[r2SCAN+U] Ca8Fe5W3O24 (#2): elastic constant (C11) = 269 GPa, elastic constant (C12) = 111 GPa, elastic constant (C13) = 107 GPa, elastic constant (C22) = 268 GPa, elastic constant (C23) = 111 GPa, elastic constant (C33) = 284 GPa
[r2SCAN] Y3Cu2Zn4 (#12): elastic constant (C46) = 0.0 GPa
[r2SCAN+rVV10] NbW2MoS8 (#25): elastic constant (C11) = 233 GPa, elastic constant (C12) = 9.4 GPa, elastic constant (C13) = 59.1 GPa, elastic constant (C22) = 55.6 GPa, elastic constant (C23) = 9.7 GPa, elastic constant (C33) = 232 GPa
[r2SCAN] ordered Nb2W2.5Mo0.5 (#123): elastic constant (C11) = 425 GPa, elastic constant (C12) = 172 GPa, elastic constant (C13) = 168 GPa, elastic constant (C33) = 424 GPa, elastic constant (C44) = 80.0 GPa, elastic constant (C66) = 77.0 GPa